Computed values

Calculations on TiWRu3Al3 [No. 25] with DFT-r2SCAN yield a mean atomic volume of 14 A^3/atom. Calculations on Ac4SiGeI4 [No. 10] (biaxial ε∥ = -1.2%, (001) plane) with rev-vdW-DF2 (remark: doubtful: the gap is so narrow that the bands may be inverted) yield a harmonic mean of the directional hole effective masses of 0.346 m0. With M06-2X, we obtain for Mg2Mn2S3Se [No. 8] ([001] axis strained uniaxially by +3%) a magnetization M of 0.0 μB per atom. Calculations on PbZrO3 [Amm2] (+0.75% uniaxial strain along [001]) with AK13 yield a harmonic mean of the directional hole effective masses of 0.779 m0. Calculations on C6H13ClN2 [Cmc21] (at 2 GPa) with rVV10 (remark: doubtful: two programs disagree under rVV10) yield an effective mass of electrons of 1.10 m0. With HLE17, we obtain for gamma′-AlCo3 (biaxial ε∥ = -1.5%, (001) plane) an electronic density of states near the Fermi level (within about 0.2 eV) of 0.607 states/eV per atom, an average vF of 3.074 10⁵ m/s, an electron spin polarization in an energy window around EF of -45.81 % and a maximum site-projected spin moment of 1.465 Bohr magnetons. With DFT-PBEsol, we obtain for Al7P6Sb [Cm] (+0.75% uniaxial strain along [010]) an effective mass of electrons of 0.32 m0. Calculations on Ga4Al2PSb5 [R3] (-4.5% biaxial strain in the (10-10) plane) with DFT-PBEsol yield a mean atomic volume of 26 A^3/atom. Calculations on SrPd2CdAl [No. 119] with rSCAN yield a mean atomic volume of 22 A^3/atom. Calculations on Cd5Al2 [No. 139] (P = 2.5 GPa) with DFT-r2SCAN yield a length of lattice vector a of 3.850 Å, a lattice parameter c of 19.26 Å, a mass density of 7.164 g/cm^3, a mean distance to the closest neighbouring atom of 2.735 Å and an average distance from the Cd site to its 14 nearest neighbors of 3.238 Å. Calculations on ceria (CeO2) with rVV10+U yield an incompressibility of 182 GPa. Experiment gives it a bulk modulus of 220 GPa (fluorite). Calculations on Y5AuIn4 [No. 123] with OFR2 yield an electronic density of states near the Fermi level (within about 0.2 eV) of 0.653 states/eV per atom.